{"formula": "Mn5Ir", "sg": "P-62m", "case": "(10-10) surface, 3.8 Å film", "xc": "DFT (PBEsol)", "remark": "doubtful", "surface energy [J/m2]": 3.4}
{"formula": "La6Te3SeS2", "sg": "C2/m", "case": "(010) surface, 6.4 Å film", "xc": "vdW-DF", "remark": "doubtful: it includes the strain energy of another functional's geometry", "surface energy [J/m2]": 0.9}
{"formula": "tetragonal RhCo4", "sg": "I4/mmm, No. 139", "case": "(001) slab, 8.7-Å-thick slab", "xc": "BEEF-vdW", "remark": "doubtful: it includes the strain energy of another functional's geometry", "surface energy [J/m2]": 2.4}
{"formula": "orthorhombic Ti3Ir2NiIn2Al", "sg": "Amm2, No. 38", "case": "(010) slab, 6.3-Å-thick slab", "xc": "r²SCAN+rVV10", "surface energy [J/m2]": 2.2}
{"formula": "orthorhombic NbRh5", "sg": "Cmmm, No. 65", "case": "(100) slab, 3.8-Å-thick slab", "xc": "HSE06 hybrid DFT", "remark": "doubtful: it includes the strain energy of another functional's geometry", "surface energy [J/m2]": 2.8}
{"formula": "orthorhombic BaScAgS2Se", "sg": "Cmcm, No. 63", "case": "(110) slab, 3.8-Å-thick slab", "xc": "MACE-MPA-0 (machine-learned potential)", "surface energy [J/m2]": 0.5}
{"formula": "monoclinic ordered CdS0.75Se0.25", "sg": "C2/m, No. 12", "case": "(010) slab, 3.9-Å-thick slab", "xc": "HSE06 hybrid DFT", "remark": "doubtful: it includes the strain energy of another functional's geometry", "surface energy [J/m2]": 0.4}
{"formula": "HgZn2S3", "sg": "P3m1", "case": "(11-20) surface, 9.7 Å film", "xc": "Stillinger-Weber (force field)", "surface energy [J/m2]": 1.0}